Q: What does r2SCAN give for HfNbO4 (space group I4_1/a, tetragonal)?
A: The volume per atom is 11.0 Å^3/atom.